At the r²SCAN+rVV10 level, MnFeAu2 (space group Fm-3m) shows a theoretical bandgap energy of 0.00 eV.

At the DFT-PBE level, Cs2ZrF6 (space group P-3m1) shows a theoretical bandgap energy of 6.97 eV.

According to r²SCAN0, NeCs2SiF6 (space group Fm-3m) has a theoretical bandgap energy of 10.91 eV.

According to DFT (r2SCAN), NaEuAs (space group P-62m) has a theoretical bandgap energy of 0.00 eV.

According to hybrid DFT (HSE06), KCaF3 (space group Pnma) has a theoretical bandgap energy of 9.07 eV. When it is measured, the band gap is 10.86 eV.

At the r²SCAN+U level, FeTaO4 (space group P2/c) shows a theoretical bandgap energy of 3.00 eV.

At the DD-r²SCANH with spin-orbit coupling level, SrCa2SiH2 (space group Pnma) shows a theoretical bandgap energy of 1.13 eV.

At the r²SCAN+U level, ErYbVO4 (space group P-421m) (remark: 4f levels left out) shows a theoretical bandgap energy of 0.00 eV.

At the r²SCAN+U level, FeTcO3 (space group P-1) shows a theoretical bandgap energy of 1.21 eV.

At the DFT (r2SCAN) level, Fe3Co3Si2 (space group Pn-3m) shows a theoretical bandgap energy of 0.00 eV.

At the TASK level, Na2AgCl3 (space group I4/mmm) shows a theoretical bandgap energy of 3.78 eV.

At the hybrid DFT (HSE06) level, CdHfTeO6 (space group R3) shows a theoretical bandgap energy of 4.14 eV.